Computed values

Crystal, Symmetry, Case, Functional, Remark, Work function [eV], experimental value
Ba2Cu4Zn5, C2/m, "(001) surface, 18.7 Å film", r2SCAN+SOC, -, 3.1, -
(100) tetragonal Nb5W2 surface, No. 139, film 6.4 angstroms in thickness, PBEsol, -, 3.9, -
Ti2NbCo, -, "(110) surface slab, thickness: approx. 8 Å, indexing: ordered cell, substitution: Fe for outermost Co", BEEF-vdW, -, 4.3, -
(0001) rhombohedral Sc4Ir3 surface, No. 166, film 21.9 angstroms in thickness, r²SCAN, -, 2.9, -
Pd, Fm-3m, "(311) surface, 10.5 Å film", PBEsol, -, 5.1, "Pd (fcc (A1), Fm-3m): work function 4.99 eV"
Sr2Ag2Ga, C2/c, "(100) surface, 5.0 Å film", HSE06, -, 2.4, -
Ca5Ga, P4/mmm, "(110) surface, 10.6 Å film", r²SCAN, -, 2.8, -
Ta12Cr, R-3m, "(10-11) surface, 4.6 Å film", r²SCAN, -, 4.1, -
(110) tetragonal MgTaPt2 surface, No. 123, film 8.1 angstroms in thickness, HSE06, -, 4.5, -
(010) monoclinic Pt3S2Se2Te2 surface, No. 8, film 5.8 angstroms in thickness, HSE06, doubtful, 5.1, -
(101) tetragonal Zr4CoAg surface, No. 124, film 4.1 angstroms in thickness, HISS, -, 3.4, -
(100) tetragonal Ta2Si surface, No. 140, film 6.1 angstroms in thickness, r²SCAN, -, 3.9, -
kotulskite (PdTe), -, "(11-20) surface plane, film 8.3 angstroms in thickness", LDA, -, 5.0, -
Fe2Ge, -, "(110) surface slab, thickness ≈ 11 Å", BEEF-vdW, -, 4.8, -
(010) orthorhombic CrCo5 surface, No. 38, film 4.9 angstroms in thickness, r²SCAN, doubtful, 4.5, -
(110) tetragonal Ni3CuAl2 surface, No. 123, film 6.1 angstroms in thickness, LDA, -, 5.1, -